Simulation summary

At the r²SCAN+rVV10 level, one H2 molecule on free-standing graphene with a divacancy whose 4 rim atoms each carry one H (at the saddle point for passage through the sheet) shows a wavenumber of the guest's highest vibration in the harmonic approximation (sheet immobilised) of 4235 cm^-1, a wavenumber of the guest's 2nd highest vibration in the harmonic approximation (sheet immobilised) of 1049 cm^-1, a 3rd highest harmonic normal-mode frequency of the guest with all host atoms frozen of 954 cm^-1, a harmonic frequency of the guest's 4th highest mode (frozen sheet) of 728 cm^-1, a harmonic frequency of the guest's 5th highest mode (frozen sheet) of 165 cm^-1 and a frozen-sheet imaginary wave number ν̃‡ along the reaction coordinate of 465 cm^-1. At the r²SCAN+rVV10 level, 1H-MoS₂ monolayer (free-standing) with two nearest-possible S vacancies on opposite faces, plus one Se atom (position: landing site) shows a wavenumber of the guest's highest vibration in the harmonic approximation (sheet immobilised) of 229 cm^-1, a wavenumber of the guest's 2nd highest vibration in the harmonic approximation (sheet immobilised) of 200 cm^-1 and a 3rd highest harmonic normal-mode frequency of the guest with all host atoms frozen of 199 cm^-1.